Simulation summary

When an In atom (bonded to 5 O; to 6 O without the defect; 2.62 Å from the defect) at an O vacancy holding one H (charge +1; as H on metal; the missing O was bonded to 3 In and 1 Zn; nearest metals Zn at 1.9 Å, In at 2.2 Å, In at 2.4 Å, In at 2.6 Å and In at 3.5 Å) in amorphous phase of In-Ga-Zn-O with 2:1:1 cation stoichiometry is calculated with HSE06 on r2SCAN geometries (remark: such values missed their lab check, which had only other elements; a learned potential made the glass), the ¹¹⁵In NQCC (C_Q) is 280 MHz. When an In atom (bonded to 4 O; to 5 O without the defect; 2.63 Å from the defect) at an O vacancy holding one H (charge +1; as H on metal; the missing O was bonded to 3 In and 1 Zn; nearest metals Zn at 1.9 Å, In at 2.2 Å, In at 2.3 Å, In at 2.7 Å and Zn at 3.6 Å) in amorphous phase of In-Ga-Zn-O with 1:1:2 cation stoichiometry is calculated with DFT-r2SCAN (remark: such values missed their lab check, which had only other elements; a learned potential made the glass; includes a lasting rearrangement of the glass), the ¹¹⁵In NQCC (C_Q) is -354 MHz and the η_Q is 0.77. We ran DFT-r2SCAN on an In atom (bonded to 6 O; 3.75 Å from the defect) at an O vacancy holding one H (charge -1; as H on metal; the missing O was bonded to 3 In and 1 Ga; nearest metals In at 1.6 Å, In at 1.8 Å, In at 2.2 Å, Zn at 3.5 Å and Ga at 3.6 Å) in InGaZnO₄ in the amorphous phase (remark: such values missed their lab check, which had only other elements; a learned potential made the glass; metals trap two of the electrons, and in HSE06 such forms are almost never as stable as charge +1; the sign means little, as η is near 1) and found that its ¹¹⁵In NQCC (C_Q) is 92 MHz and its η_Q is 0.94. We ran HSE06 on r2SCAN geometries on an In atom (bonded to 5 O at 2.09 to 2.36 Å) in amorphous phase of In-Ga-Zn-O with 3:1:1 cation stoichiometry (defect-free, melt-quenched sample 4) (remark: such values missed their lab check, which had only other elements; a learned potential made the glass) and found that its ¹¹⁵In NQCC (C_Q) is 131 MHz. When an In atom (bonded to 5 O; 3.99 Å from the defect) at interstitial H (charge +1; as a hydroxyl; nearest metals In at 2.7 Å, In at 2.7 Å, In at 2.7 Å, In at 2.8 Å and In at 2.9 Å) in amorphous In2O3 is calculated with LAK on r2SCAN geometries (remark: such values missed their lab check, which had only other elements; a learned potential made the glass), the ¹¹⁵In NQCC (C_Q) is -72 MHz. When an In atom (bonded to 5 O at 2.11 to 2.33 Å) in amorphous phase of In-Ga-Zn-O with 2:1:2 cation stoichiometry (defect-free, melt-quenched sample 1) is calculated with LAK on r2SCAN geometries (remark: such values missed their lab check, which had only other elements; a learned potential made the glass), the ¹¹⁵In NQCC (C_Q) is 160 MHz. When an In atom (bonded to 5 O; 3.17 Å from the defect) at interstitial H (charge -1; as a hydroxyl; nearest metals Zn at 2.4 Å, Zn at 2.5 Å, Ga at 2.5 Å, Ga at 2.8 Å and In at 3.2 Å) in amorphous phase of In-Ga-Zn-O with 1:1:4 cation stoichiometry is calculated with LAK on r2SCAN geometries (remark: such values missed their lab check, which had only other elements; a learned potential made the glass; it may ionize in a larger cell; metals trap two of the electrons, and in HSE06 such forms are almost never as stable as charge +1; includes a lasting rearrangement of the glass), the ¹¹⁵In NQCC (C_Q) is 158 MHz. We ran DFT-r2SCAN on an In atom (bonded to 6 O; 3.74 Å from the defect) at an O vacancy holding one H (charge -1; as H on metal; the missing O was bonded to 2 In, 1 Ga and 1 Zn; nearest metals Ga at 2.1 Å, In at 2.1 Å, Zn at 2.4 Å, In at 2.5 Å and In at 3.6 Å) in amorphous phase of In-Ga-Zn-O with 3:2:1 cation stoichiometry (remark: such values missed their lab check, which had only other elements; a learned potential made the glass; metals trap two of the electrons, and in HSE06 such forms are almost never as stable as charge +1; includes a lasting rearrangement of the glass) and found that its ¹¹⁵In NQCC (C_Q) is 140 MHz and its η_Q is 0.85. We ran HSE06 on r2SCAN geometries on an In atom (with a share of the trapped electrons; neighbours O at 2.20, 2.24 and 2.30 Å; nearest metal In at 2.89 Å; 1.87 Å from the defect) at an O vacancy (charge 0; the missing O was bonded to 4 In; nearest metals In at 1.9 Å, In at 2.1 Å, In at 2.3 Å, In at 3.0 Å and Ga at 3.2 Å) in amorphous In-Ga oxide (In:Ga = 3:1) (remark: such values missed their lab check, which had only other elements; a learned potential made the glass; it may ionize in a larger cell) and found that its ¹¹⁵In NQCC (C_Q) is -373 MHz and its η_Q is 0.34. We ran DFT-r2SCAN on an In atom (bonded to 6 O at 2.09 to 2.47 Å) in amorphous phase of In-Ga-Zn-O with 10:1:1 cation stoichiometry (defect-free, melt-quenched sample 2) (remark: such values missed their lab check, which had only other elements; a learned potential made the glass) and found that its ¹¹⁵In NQCC (C_Q) is -182 MHz and its η_Q is 0.75. We ran LAK on r2SCAN geometries on an In atom (neighbours O at 2.16, 2.20, 2.20, 2.31 and 2.44 Å; H at 1.86 Å; nearest metal In at 3.09 Å; 1.86 Å from the defect) at interstitial H (charge -1; as H on metal; nearest metals In at 1.9 Å, In at 2.2 Å, In at 2.5 Å, In at 2.6 Å and Zn at 3.2 Å) in amorphous phase of In-Ga-Zn-O with 4:1:1 cation stoichiometry (remark: such values missed their lab check, which had only other elements; a learned potential made the glass; usually not the lowest form at this charge; includes a lasting rearrangement of the glass) and found that its ¹¹⁵In NQCC (C_Q) is 262 MHz and its η_Q is 0.69. When an In atom (bonded to 6 O; 3.86 Å from the defect) at an O vacancy holding two H (charge +2; as one H on metal and a hydroxyl; the missing O was bonded to 2 In and 2 Ga; nearest metals Ga at 1.8 Å, Ga at 2.2 Å, In at 2.4 Å, In at 2.5 Å and Zn at 3.5 Å) in amorphous phase of In-Ga-Zn-O with 4:2:3 cation stoichiometry is calculated with DFT-r2SCAN (remark: such values missed their lab check, which had only other elements; a learned potential made the glass), the ¹¹⁵In NQCC (C_Q) is -237 MHz and the η_Q is 0.35. We ran LAK on r2SCAN geometries on an In atom (bonded to 4 O; to 5 O without the defect; 3.55 Å from the defect) at an O vacancy holding two H (charge +2; as one H on metal and a hydroxyl; the missing O was bonded to 1 In and 2 Ga; nearest metals Ga at 1.8 Å, Ga at 1.9 Å, In at 2.4 Å, Ga at 3.4 Å and In at 3.8 Å) in non-crystalline In-Ga oxide of metal composition In:Ga = 1:1 (remark: such values missed their lab check, which had only other elements; a learned potential made the glass; the sign means little, as η is near 1) and found that its ¹¹⁵In NQCC (C_Q) is -281 MHz. When an In atom (bonded to 6 O at 2.07 to 2.53 Å) in amorphous phase of In-Ga-Zn-O with 2:2:1 cation stoichiometry (defect-free, melt-quenched sample 5) is calculated with LAK on r2SCAN geometries (remark: such values missed their lab check, which had only other elements; a learned potential made the glass), the ¹¹⁵In NQCC (C_Q) is -111 MHz. We ran DFT-r2SCAN on an In atom (with a share of the trapped electrons; neighbours O at 2.10, 2.11, 2.23 and 2.25 Å; nearest metal In at 2.88 Å; 2.35 Å from the defect) at an O vacancy holding one H (charge -1; as H on metal; the missing O was bonded to 3 In; nearest metals In at 1.9 Å, In at 2.2 Å, In at 2.4 Å, In at 2.5 Å and Ga at 3.6 Å) in amorphous phase of In-Ga-Zn-O with 5:1:6 cation stoichiometry (remark: such values missed their lab check, which had only other elements; a learned potential made the glass; it may ionize in a larger cell; metals trap two of the electrons, and in HSE06 such forms are almost never as stable as charge +1; includes a lasting rearrangement of the glass) and found that its ¹¹⁵In NQCC (C_Q) is 265 MHz and its η_Q is 0.43. We ran LAK on r2SCAN geometries on an In atom (bonded to 6 O; 3.96 Å from the defect) at interstitial H (charge -1; as H on metal; nearest metals Ga at 1.8 Å, In at 1.9 Å, In at 2.7 Å, Ga at 2.9 Å and Ga at 3.4 Å) in non-crystalline In-Ga oxide of metal composition In:Ga = 1:2 (remark: such values missed their lab check, which had only other elements; a learned potential made the glass; usually not the lowest form at this charge; the sign means little, as η is near 1) and found that its ¹¹⁵In NQCC (C_Q) is 188 MHz. When an In atom (bonded to 6 O; 3.07 Å from the defect) at interstitial H (charge -1; as a hydroxyl; nearest metals Zn at 2.4 Å, Zn at 2.5 Å, Ga at 2.5 Å, Zn at 2.8 Å and In at 3.1 Å) in amorphous phase of In-Ga-Zn-O with 1:3:2 cation stoichiometry is calculated with HSE06 on r2SCAN geometries (remark: such values missed their lab check, which had only other elements; a learned potential made the glass; metals trap two of the electrons, and in HSE06 such forms are almost never as stable as charge +1; includes a lasting rearrangement of the glass), the ¹¹⁵In NQCC (C_Q) is 115 MHz. We ran LAK on r2SCAN geometries on an In atom (bonded to 6 O; 2.64 Å from the defect) at interstitial H (charge +1; as a hydroxyl; nearest metals Zn at 2.4 Å, In at 2.6 Å, Ga at 2.6 Å, In at 2.8 Å and In at 3.1 Å) in amorphous phase of In-Ga-Zn-O with 5:1:3 cation stoichiometry (remark: such values missed their lab check, which had only other elements; a learned potential made the glass) and found that its ¹¹⁵In NQCC (C_Q) is 170 MHz. When an In atom (bonded to 6 O; 2.72 Å from the defect) at an O vacancy holding two H (charge +2; as one H on metal and a hydroxyl; the missing O was bonded to 2 In, 1 Ga and 1 Zn; nearest metals Ga at 1.8 Å, In at 2.2 Å, Zn at 2.5 Å, In at 2.5 Å and In at 3.6 Å) in amorphous phase of In-Ga-Zn-O with 2:3:1 cation stoichiometry is calculated with LAK on r2SCAN geometries (remark: such values missed their lab check, which had only other elements; a learned potential made the glass; the sign means little, as η is near 1), the ¹¹⁵In NQCC (C_Q) is 280 MHz.